DFT results

formula, space group, functional, result
C5H8BrIN2OS, "P-1, No. 2", r2SCAN+rVV10, Br 4p orbital occupancy per atom 5.5; normalized first moment of the occupied Br 4p projected density of states about the VBM -1.12 eV
C2DyMo, "Pnma, No. 62", r2SCAN, wavelength of the reflectance dip 490 nm; reflectance at the dip 45 %
NiGeF6, P-31c, HSE06, max. abs. magnetic moment per Ni atom (within atomic spheres) 1.78 Bohr magnetons
Co2La2Zn3, "C2/m, No. 12", r2SCAN, "ω_p 2.20 eV; root-mean-square Fermi velocity 2.54 ×10⁵ m/s; product of electrical resistivity ρ and carrier mean free path λ 28.5 ×10⁻¹⁶ Ω m²; plasma frequency along the direction where it is lowest 1.75 eV; ω_p,max 2.54 eV; resistivity–mean free path product along the best axis 23.3 ×10⁻¹⁶ Ω m²"
CsLiMnS2, I-4m2, r2SCAN, energy above hull (E_hull) 0.0 meV per atom; E_coh 3.70 eV atom⁻¹; D_calc 3.58 g/cc
Co8Mn3Si5, "Pm-3m, No. 221", r2SCAN, net magnetization 1.06 μB/atom
Ni8PdPt6, C2/m, r2SCAN+SOC, magnetocrystalline anisotropy constant 3.89 MJ/m³; magnetic anisotropy ΔE 0.59 meV per magnetic atom; anisotropy field 17 T; dimensionless magnetic hardness (κ) 3.89; upper limit of the energy product 64 kJ/m³; spin magnetization 0.57 T
CaGa2Te4, "I-4, No. 82", r2SCAN+rVV10, VB1–VB2 splitting 0.12 eV
Cl6KNaPu, "P-31c, No. 163", r2SCAN+U, size of the Na NMR quadrupolar coupling C_Q 0.462 MHz; Na NQR frequency ν_NQR (highest line) 0.241 MHz; Cl-site V_zz 5.94 ×10²¹ V/m²; (V_xx − V_yy)/V_zz at the Cl site 0.37; size of the Cl NMR quadrupolar coupling C_Q 11.7 MHz; Cl NQR frequency ν_NQR (highest line) 6.00 MHz
Ag2BaO4Sr, "I4/mmm, No. 139", r2SCAN, ε_2 at 0.5 eV excluding the intraband (Drude) term 0.01; ε_2 at 0.75 eV excluding the intraband (Drude) term 0.01; ε_2 at 1 eV excluding the intraband (Drude) term 0.13; ε_2 at 1.25 eV excluding the intraband (Drude) term 0.32; ε_2 at 1.5 eV excluding the intraband (Drude) term 0.55; ε_2 at 2 eV excluding the intraband (Drude) term 0.85
Ag2CsNaSe2, "P-3m1, No. 164", r2SCAN+SOC, magnitude of the valence-band spin splitting 0.00 meV; spin-splitting coefficient α_VB 0.00 eV Å; conduction-band spin splitting 0.00 meV; linear spin-splitting coefficient of the conduction band 0.00 eV Å
LiEu3O4, Pnma, r2SCAN, Li-site V_zz -0.05 ×10²¹ V/m²; (V_xx − V_yy)/V_zz at the Li site 0.02; size of the Li NMR quadrupolar coupling C_Q 0.050 MHz; Li NQR frequency ν_NQR (highest line) 0.025 MHz